Relaxed structures from a DFT study of F on O's site in amorphous Ga-Zn oxide (Ga:Zn = 2:1)

They can include metastable forms and reference structures, such as a clean host or a free molecule. Learned potentials proposed many of the starting structures, and made any amorphous part.

A periodic cell (FGa48O95Zn24, charge +1), relaxed in r2SCAN:
168
Lattice="12.9038 0 0 0 12.9038 0 0 0 12.9038" pbc="T T T"
O 6.705 6.274 0.008
Zn 2.485 4.668 0.081
Ga 5.573 2.733 0.168
O 10.914 2.72 0.186
O 9.042 0.239 0.268
Ga 9.122 3.32 0.281
O 9.42 5.143 0.263
Ga 12.219 10.865 0.275
O 5.809 0.763 0.499
Ga 4.792 9.296 0.479
O 0.821 3.579 0.609
O 4.382 11.065 0.554
O 3.744 3.108 0.733
O 1.863 0.665 1.046
O 9.136 10.376 1.133
O 11.563 12.484 1.09
O 11.971 6.098 1.324
O 6.421 8.914 1.332
O 11.697 9.411 1.303
Ga 1.926 7.642 1.574
O 3.672 8.358 1.634
Ga 9.773 12.024 1.55
Ga 5.25 12.259 1.623
O 2.087 5.834 1.657
Ga 7.016 7.126 1.65
O 8.842 7.313 1.711
Ga 10.183 6.071 1.836
Zn 0.02 0.715 1.995
O 8.936 2.648 2.017
O 5.934 3.288 1.96
Zn 0.456 4.815 2.087
Ga 7.684 9.991 2.084
O 6.852 11.68 2.376
Ga 4.113 3.477 2.492
Zn 10.682 3.022 2.619
Ga 2.588 0.586 2.753
Ga 7.448 3.027 2.975
O 1.003 8.44 2.988
Ga 12.16 9.077 3.004
O 12.264 2.223 3.066
O 5.946 6.871 3.097
O 4.103 12.489 3.052
O 10.29 4.858 3.212
Ga 4.565 8.063 3.281
O 9.437 12.301 3.336
O 3.086 2.247 3.447
O 1.039 12.816 3.462
O 11.032 7.763 3.726
O 4.075 4.681 3.804
O 8.108 9.405 3.812
Ga 7.686 12.629 3.769
O 7.113 1.441 3.932
O 7.554 4.494 4.03
O 0.602 4.683 4.021
O 5.093 9.72 3.968
O 11.953 10.607 4.09
Zn 5.8 5.331 4.376
O 3.243 7.413 4.354
Zn 2.398 5.564 4.497
Zn 3.749 11.111 4.463
Ga 0.105 2.973 4.57
Ga 9.469 8.266 4.593
Zn 12.213 6.324 4.715
O 1.902 10.492 4.714
Ga 0.46 11.65 4.735
Ga 9.26 5.09 4.791
Ga 1.811 8.6 4.842
Zn 10.219 11.146 4.772
Ga 6.657 9.909 4.923
O 8.518 6.792 5.009
Ga 3.001 2.58 5.316
O 7.187 11.661 5.281
Zn 6.04 1.946 5.376
O 1.332 1.893 5.478
O 0.871 7.097 5.454
O 10.89 5.547 5.81
O 4.271 1.4 5.876
O 9.839 9.477 5.97
O 12.064 2.858 6.153
O 9.194 3.668 6.151
O 2.908 4.229 6.163
O 5.267 6.171 6.175
O 9.646 12.338 6.213
O 12.649 12.595 6.214
O 6.18 3.545 6.316
Zn 7.078 6.91 6.263
O 6.557 8.779 6.345
O 4.278 11.42 6.386
Zn 3.758 7.248 6.571
O 2.743 8.854 6.551
Ga 10.902 4.062 6.884
F 6.552 0.652 6.954
Ga 0.263 1.444 7.002
Ga 7.98 12.182 7
Ga 4.619 0.14 7.144
Ga 7.715 3.905 7.195
Zn 4.824 4.54 7.184
O 12.621 9.04 7.273
Ga 11.094 12.523 7.301
Zn 0.758 7.403 7.455
Ga 10.853 9.373 7.497
Ga 3.312 10.264 7.501
O 7.689 5.707 7.664
O 2.455 6.537 7.833
Ga 2.305 4.76 7.895
O 11.491 1.217 8.086
Ga 6.33 9.339 8.054
O 6.994 11.026 8.069
O 1.44 1.252 8.401
O 11.256 11.054 8.396
O 0.776 4.09 8.549
Zn 0.408 10.342 8.535
O 2.077 11.187 8.452
O 8.529 0.043 8.656
O 10.886 4.234 8.721
O 4.584 9.383 8.656
O 3.823 4.064 8.758
O 4.392 0.302 8.875
O 7.748 3.171 8.855
O 12.507 6.715 8.983
O 10.249 8.571 9.098
O 7.319 8.218 9.161
Ga 7.237 6.313 9.307
Zn 2.499 12.827 9.384
Ga 12.41 4.984 9.534
Ga 8.162 1.565 9.57
Zn 1.406 2.592 9.731
Ga 11.278 1.629 9.844
Zn 9.282 4.11 9.809
Ga 7.275 11.7 9.848
O 5.667 5.907 10.048
Ga 11.788 8.03 10.035
Ga 8.737 8.911 10.176
O 0.285 9.232 10.167
O 8.726 10.715 10.348
Zn 10.574 11.379 10.298
O 9.626 2.266 10.495
O 8.582 5.745 10.452
Ga 4.579 9.8 10.489
O 12.526 2.704 10.632
Ga 4.065 4.048 10.589
O 7.061 0.544 10.742
Zn 4.901 0.803 10.666
O 5.772 11.121 10.718
O 11.396 0.116 10.842
O 2.408 3.293 11.174
O 2.952 10.104 11.205
O 3.036 0.356 11.284
O 5.17 2.699 11.255
O 12.514 5.2 11.431
Ga 1.349 9.354 11.636
Ga 5.271 6.578 11.687
O 11.209 7.608 11.721
O 4.983 8.415 11.764
O 3.878 5.422 11.872
O 8.619 8.2 11.853
O 11.085 10.428 11.852
Ga 8.475 6.4 12.167
Ga 12.418 3.531 12.271
Ga 7.47 0.819 12.546
Zn 10.797 0.827 12.47
Zn 2.467 1.873 12.546
O 7.531 2.696 12.54
Zn 2.729 11.774 12.48
Ga 12.508 6.709 12.577
O 1.153 7.806 12.733
O 1.074 10.771 12.825
Zn 10.123 9.05 12.87

A periodic cell (FGa48O95Zn24, charge +1), relaxed in HSE06:
168
Lattice="12.9038 0 0 0 12.9038 0 0 0 12.9038" pbc="T T T"
O 6.701 6.284 0.001
Zn 2.489 4.664 0.087
Ga 5.572 2.717 0.173
O 10.902 2.721 0.17
O 9.034 0.236 0.276
Ga 9.115 3.309 0.286
O 9.401 5.13 0.254
Ga 12.228 10.875 0.279
O 5.811 0.752 0.501
Ga 4.798 9.289 0.479
O 4.397 11.056 0.544
O 0.802 3.602 0.6
O 3.748 3.104 0.738
O 1.84 0.695 1.071
O 9.128 10.38 1.138
O 11.56 12.488 1.093
O 11.95 6.098 1.31
O 6.426 8.919 1.332
O 11.699 9.442 1.32
Ga 9.774 12.021 1.548
Ga 7.014 7.132 1.64
Ga 1.925 7.654 1.573
O 3.669 8.37 1.637
Ga 5.248 12.251 1.621
O 2.081 5.849 1.65
O 8.836 7.295 1.704
Ga 10.164 6.048 1.813
Zn 0.012 0.721 2.018
O 8.927 2.651 2.021
O 5.932 3.264 1.966
Zn 0.452 4.834 2.08
Ga 7.682 9.995 2.091
O 6.843 11.675 2.386
Ga 4.117 3.455 2.496
Zn 10.66 3.017 2.649
Ga 2.583 0.584 2.757
Ga 7.442 3.019 2.983
O 1.001 8.446 2.986
Ga 12.165 9.092 3.012
O 4.088 12.473 3.035
O 12.246 2.227 3.091
O 5.935 6.875 3.075
O 10.267 4.86 3.203
Ga 4.561 8.065 3.277
O 9.428 12.295 3.33
O 3.105 2.23 3.46
O 1.04 12.822 3.479
O 11.04 7.789 3.744
O 4.071 4.673 3.788
O 8.109 9.4 3.812
Ga 7.684 12.625 3.771
O 7.116 1.435 3.94
O 7.545 4.483 4.038
O 0.603 4.684 4.016
O 5.098 9.709 3.979
O 11.958 10.617 4.098
O 3.24 7.412 4.345
Zn 5.79 5.342 4.355
Zn 2.402 5.558 4.476
Zn 3.751 11.103 4.465
Ga 0.101 2.986 4.579
Ga 9.472 8.268 4.601
Zn 12.209 6.348 4.719
O 1.899 10.489 4.714
Ga 0.465 11.651 4.742
Ga 9.252 5.095 4.787
Ga 1.816 8.6 4.842
Zn 10.22 11.154 4.773
Ga 6.664 9.901 4.926
O 8.521 6.795 5.011
Ga 3.001 2.575 5.324
O 7.203 11.649 5.281
Zn 6.046 1.939 5.39
O 1.328 1.913 5.485
O 0.868 7.113 5.455
O 10.89 5.54 5.793
O 4.271 1.4 5.882
O 9.848 9.476 5.973
O 12.068 2.867 6.164
O 9.193 3.681 6.152
O 2.917 4.222 6.169
O 5.274 6.168 6.16
O 9.652 12.338 6.222
O 12.656 12.599 6.22
O 6.187 3.526 6.341
Zn 7.084 6.912 6.273
O 6.566 8.782 6.352
O 4.273 11.425 6.391
O 2.765 8.862 6.537
Zn 3.762 7.246 6.565
Ga 10.899 4.07 6.878
F 6.546 0.629 6.95
Ga 0.262 1.446 7.003
Ga 7.988 12.174 7.003
Ga 4.615 0.14 7.142
Ga 7.718 3.906 7.198
Zn 4.827 4.536 7.173
O 12.622 9.047 7.282
Ga 11.102 12.528 7.301
Zn 0.759 7.407 7.452
Ga 10.859 9.382 7.499
Ga 3.321 10.26 7.502
O 7.683 5.702 7.671
O 2.459 6.538 7.823
Ga 2.316 4.767 7.898
O 11.492 1.216 8.089
Ga 6.341 9.339 8.058
O 7.014 11.016 8.071
O 1.427 1.26 8.407
O 11.26 11.061 8.391
Zn 0.414 10.345 8.541
O 2.089 11.178 8.455
O 0.788 4.116 8.563
O 8.515 0.041 8.656
O 10.889 4.259 8.709
O 4.596 9.379 8.652
O 7.761 3.16 8.848
O 3.827 4.082 8.767
O 4.385 0.315 8.867
O 12.506 6.727 8.981
O 10.256 8.583 9.098
O 7.337 8.22 9.156
Ga 7.246 6.319 9.31
Zn 2.496 12.834 9.369
Ga 12.408 5.001 9.527
Ga 8.162 1.559 9.572
Zn 1.383 2.609 9.733
Ga 11.275 1.624 9.846
Zn 9.286 4.106 9.794
Ga 7.283 11.693 9.847
O 5.674 5.936 10.041
Ga 11.792 8.039 10.03
Ga 8.744 8.912 10.175
O 0.287 9.233 10.169
O 8.732 10.712 10.35
Zn 10.582 11.376 10.301
O 9.625 2.262 10.482
O 8.577 5.736 10.453
Ga 4.586 9.779 10.486
O 12.511 2.706 10.635
Ga 4.051 4.034 10.595
O 7.064 0.535 10.743
Zn 4.893 0.817 10.654
O 5.785 11.09 10.699
O 11.389 0.121 10.844
O 2.409 3.276 11.179
O 2.958 10.073 11.2
O 3.036 0.346 11.285
O 5.168 2.699 11.262
O 12.501 5.205 11.422
Ga 1.347 9.345 11.634
Ga 5.267 6.573 11.68
O 11.226 7.622 11.716
O 8.636 8.19 11.844
O 4.981 8.406 11.771
O 3.881 5.414 11.863
O 11.094 10.439 11.861
Ga 8.465 6.395 12.16
Ga 12.403 3.54 12.265
Zn 2.75 11.739 12.445
Ga 7.466 0.81 12.544
Zn 10.789 0.822 12.474
O 7.527 2.682 12.55
Zn 2.468 1.857 12.55
Ga 12.505 6.709 12.572
O 1.146 7.807 12.736
O 1.076 10.771 12.807
Zn 10.128 9.063 12.869

A periodic cell (FGa48O95Zn24, charge -1), relaxed in r2SCAN:
168
Lattice="12.9038 0 0 0 12.9038 0 0 0 12.9038" pbc="T T T"
Zn 2.488 4.603 0.019
O 6.699 6.346 0.011
Zn 10.194 8.97 0.021
O 10.864 2.697 0.18
Ga 5.556 2.789 0.184
O 8.992 0.22 0.281
O 9.31 5.101 0.31
Ga 12.193 10.899 0.291
Ga 9.081 3.271 0.381
O 5.778 0.793 0.531
Ga 4.786 9.34 0.508
O 0.806 3.389 0.625
O 4.343 11.099 0.618
O 3.743 3.08 0.754
O 1.867 0.601 0.996
O 1.506 6.004 1.008
O 11.513 12.507 1.102
O 9.13 10.364 1.165
O 11.86 5.999 1.331
O 6.422 8.958 1.336
O 11.71 9.469 1.367
Ga 1.896 7.761 1.467
O 3.669 8.34 1.64
Ga 9.734 12.03 1.58
Ga 7.027 7.165 1.669
Ga 5.23 12.307 1.672
Ga 10.111 6.008 1.848
O 8.844 7.326 1.78
O 5.959 3.433 1.899
Zn 12.888 0.762 1.967
Zn 0.397 4.718 2.044
O 8.864 2.642 2.124
Ga 7.667 10.041 2.133
O 6.835 11.735 2.431
Ga 4.09 3.529 2.584
Ga 2.534 0.633 2.73
Zn 10.591 2.994 2.806
O 3.605 5.233 3.049
O 1.024 8.436 2.987
O 12.22 2.211 3.117
Ga 7.328 3.048 3.081
O 5.974 6.923 3.134
Ga 12.174 9.082 3.054
O 4.066 12.567 3.087
O 2.773 2.351 3.327
O 10.198 4.849 3.276
Ga 4.557 8.078 3.292
O 9.393 12.303 3.368
O 0.994 12.809 3.423
O 11.057 7.789 3.801
O 8.093 9.399 3.842
O 5.106 9.761 3.938
Ga 7.649 12.705 3.856
O 0.524 4.689 3.966
O 7.098 1.496 4.123
O 11.95 10.611 4.141
O 7.466 4.499 4.176
Zn 5.452 5.287 4.167
O 4.88 3.373 4.398
Zn 2.322 5.605 4.484
O 3.292 7.524 4.457
Zn 3.763 11.147 4.468
Ga 0.2 2.95 4.575
Ga 9.467 8.267 4.624
Zn 12.193 6.283 4.729
O 1.912 10.508 4.73
Ga 0.465 11.669 4.735
Zn 10.192 11.145 4.79
Ga 9.189 5.072 4.873
Ga 1.812 8.619 4.884
Ga 6.64 9.894 4.962
O 8.53 6.808 5.078
Ga 3.189 2.623 5.196
O 7.219 11.625 5.324
O 0.901 7.055 5.432
O 1.452 1.948 5.529
Zn 6.066 2.378 5.605
O 10.878 5.523 5.846
O 9.818 9.482 6.012
O 4.326 1.465 6.073
O 2.907 4.3 6.066
O 5.201 6.034 6.059
O 12.113 2.857 6.158
O 9.152 3.674 6.247
Zn 6.974 6.808 6.163
O 9.669 12.359 6.232
O 12.702 12.615 6.223
O 6.463 8.714 6.351
O 4.323 11.392 6.383
Zn 3.74 7.196 6.543
O 2.681 8.834 6.638
Ga 10.898 4.024 6.9
F 6.598 0.603 7.024
Ga 0.355 1.468 7.012
Zn 5.011 4.332 7.028
Ga 8.005 12.163 7.032
Ga 7.492 3.735 7.133
Ga 4.692 0.11 7.17
O 12.63 9.008 7.196
Ga 11.139 12.53 7.293
Zn 0.817 7.405 7.474
Ga 10.872 9.334 7.514
Ga 3.344 10.258 7.506
O 7.523 5.595 7.618
Ga 2.403 4.732 7.83
O 2.498 6.519 7.87
O 11.548 1.208 8.093
Ga 6.355 9.286 8.076
O 7.045 10.962 8.09
Zn 0.425 10.348 8.42
O 11.287 11.037 8.366
O 2.082 11.211 8.391
O 1.472 1.235 8.458
O 0.874 4.098 8.564
O 3.946 4.043 8.668
O 10.973 4.241 8.743
O 4.607 9.399 8.684
O 8.572 12.889 8.703
O 4.478 0.108 8.933
O 7.794 3.123 8.854
O 12.596 6.74 9.039
O 10.319 8.525 9.135
O 7.351 8.144 9.163
Ga 7.206 6.229 9.273
Zn 2.533 12.787 9.41
Ga 12.506 4.997 9.549
Ga 8.196 1.526 9.589
Zn 9.324 4.068 9.74
Zn 1.464 2.602 9.761
Ga 11.334 1.578 9.857
Ga 7.329 11.655 9.87
O 5.647 5.896 10.097
Ga 11.863 8.026 10.129
O 0.284 9.323 10.092
Ga 8.775 8.849 10.176
O 8.79 10.651 10.322
Zn 10.63 11.31 10.292
O 8.555 5.677 10.425
O 9.679 2.224 10.477
Ga 4.154 4.161 10.527
Ga 4.583 9.856 10.507
Zn 4.876 0.986 10.591
O 7.051 0.516 10.74
O 12.585 2.622 10.672
O 5.963 10.931 10.831
O 11.395 0.063 10.862
O 2.487 3.383 11.144
O 2.96 10.323 11.134
O 5.229 2.793 11.236
O 3.053 0.467 11.269
O 12.607 5.151 11.456
Ga 1.345 9.57 11.545
Ga 5.253 6.631 11.722
O 11.391 7.553 11.823
O 4.861 8.442 11.796
O 3.903 5.449 11.9
O 8.726 8.122 11.851
O 11.09 10.368 11.873
Ga 8.45 6.334 12.136
Ga 12.394 3.488 12.285
Zn 10.726 0.821 12.447
O 7.537 2.668 12.535
Ga 7.419 0.807 12.55
Zn 2.453 1.939 12.571
Zn 2.712 11.937 12.552
Ga 12.739 6.641 12.696
O 1.157 8.116 12.677
O 1.015 10.975 12.72

A periodic cell (FGa48O95Zn24, charge -1), relaxed in HSE06:
168
Lattice="12.9038 0 0 0 12.9038 0 0 0 12.9038" pbc="T T T"
Zn 2.491 4.604 0.02
O 6.697 6.355 0.002
Zn 10.196 8.977 0.017
O 10.855 2.701 0.158
Ga 5.551 2.773 0.191
O 8.986 0.219 0.291
O 9.297 5.094 0.303
Ga 12.194 10.903 0.291
Ga 9.077 3.267 0.381
O 5.783 0.782 0.533
Ga 4.786 9.333 0.51
O 0.793 3.399 0.617
O 4.354 11.092 0.615
O 3.743 3.077 0.761
O 1.858 0.601 1.012
O 1.501 6.012 1.004
O 11.51 12.507 1.102
O 9.121 10.366 1.168
O 11.848 5.994 1.318
O 6.422 8.958 1.34
O 11.707 9.492 1.378
Ga 1.891 7.766 1.468
O 3.664 8.345 1.643
Ga 9.733 12.025 1.577
Ga 7.024 7.166 1.659
Ga 5.232 12.297 1.671
Ga 10.101 5.992 1.832
O 8.837 7.308 1.769
O 5.954 3.411 1.904
Zn 12.884 0.754 1.989
Zn 0.393 4.726 2.037
O 8.863 2.647 2.122
Ga 7.666 10.037 2.137
O 6.829 11.725 2.438
Ga 4.093 3.518 2.59
Ga 2.536 0.624 2.734
Zn 10.578 2.991 2.828
O 3.604 5.217 3.049
O 1.02 8.438 2.983
O 12.21 2.212 3.133
Ga 7.328 3.042 3.079
O 5.964 6.917 3.113
Ga 12.176 9.094 3.056
O 4.061 12.549 3.076
O 2.796 2.331 3.337
O 10.188 4.851 3.269
Ga 4.555 8.071 3.29
O 9.388 12.296 3.362
O 0.999 12.814 3.44
O 11.062 7.806 3.808
O 8.098 9.393 3.842
Ga 7.65 12.694 3.854
O 0.525 4.687 3.962
O 5.111 9.743 3.953
O 7.108 1.485 4.111
O 11.955 10.618 4.145
O 7.471 4.489 4.172
Zn 5.454 5.286 4.166
O 4.88 3.376 4.404
O 3.285 7.517 4.446
Zn 2.323 5.597 4.481
Zn 3.766 11.135 4.472
Ga 0.192 2.958 4.581
Ga 9.473 8.265 4.632
Zn 12.193 6.297 4.726
O 1.908 10.502 4.724
Ga 0.47 11.666 4.739
Zn 10.195 11.15 4.792
Ga 9.188 5.074 4.868
Ga 1.818 8.618 4.884
Ga 6.65 9.885 4.963
O 8.536 6.807 5.08
Ga 3.191 2.627 5.201
O 7.233 11.614 5.321
O 0.898 7.069 5.434
O 1.449 1.971 5.533
Zn 6.067 2.362 5.585
O 10.881 5.516 5.831
O 9.832 9.477 6.013
O 4.324 1.474 6.079
O 2.915 4.301 6.079
O 5.207 6.042 6.054
O 12.112 2.858 6.164
O 9.154 3.683 6.246
Zn 6.983 6.811 6.176
O 9.675 12.356 6.241
O 12.709 12.617 6.226
O 6.48 8.72 6.359
O 4.314 11.405 6.389
Zn 3.742 7.2 6.54
O 2.707 8.848 6.621
Ga 10.897 4.03 6.895
F 6.594 0.588 7.011
Ga 0.356 1.469 7.008
Zn 5.001 4.341 7.026
Ga 8.01 12.159 7.032
Ga 7.498 3.74 7.133
Ga 4.688 0.118 7.168
O 12.634 9.019 7.205
Ga 11.147 12.533 7.292
Zn 0.811 7.407 7.472
Ga 10.88 9.342 7.516
Ga 3.351 10.261 7.51
O 7.52 5.595 7.626
Ga 2.409 4.746 7.84
O 2.497 6.53 7.863
O 11.553 1.204 8.097
Ga 6.363 9.29 8.081
O 7.061 10.957 8.089
Zn 0.429 10.35 8.434
O 11.29 11.044 8.363
O 2.093 11.204 8.402
O 1.465 1.249 8.456
O 0.88 4.125 8.576
O 3.942 4.062 8.681
O 10.974 4.262 8.732
O 4.617 9.404 8.683
O 8.555 12.89 8.702
O 7.795 3.113 8.845
O 4.47 0.138 8.924
O 12.587 6.752 9.037
O 10.325 8.541 9.136
O 7.364 8.149 9.158
Ga 7.212 6.237 9.276
Zn 2.534 12.804 9.395
Ga 12.499 5.015 9.544
Ga 8.193 1.525 9.588
Zn 9.322 4.067 9.724
Zn 1.443 2.62 9.76
Ga 11.329 1.574 9.857
Ga 7.333 11.654 9.867
O 5.654 5.921 10.09
Ga 11.864 8.035 10.129
O 0.286 9.325 10.102
Ga 8.78 8.851 10.174
O 8.787 10.649 10.324
Zn 10.628 11.309 10.294
O 8.549 5.671 10.425
O 9.676 2.225 10.458
Ga 4.142 4.144 10.537
Ga 4.585 9.846 10.508
Zn 4.872 0.974 10.602
O 7.06 0.513 10.745
O 12.575 2.615 10.676
O 5.955 10.936 10.807
O 11.379 0.067 10.862
O 2.967 10.296 11.148
O 5.223 2.787 11.247
O 2.485 3.37 11.152
O 3.049 0.457 11.275
O 12.598 5.152 11.448
Ga 1.347 9.562 11.55
Ga 5.252 6.63 11.713
O 11.406 7.561 11.82
O 8.74 8.11 11.838
O 4.872 8.44 11.801
O 3.907 5.445 11.889
O 11.092 10.374 11.877
Ga 8.443 6.331 12.13
Ga 12.386 3.492 12.276
Zn 10.719 0.817 12.452
O 7.534 2.66 12.547
Zn 2.712 11.922 12.546
Ga 7.419 0.805 12.551
Zn 2.453 1.929 12.58
Ga 12.739 6.638 12.694
O 1.155 8.114 12.682
O 1.011 10.969 12.714
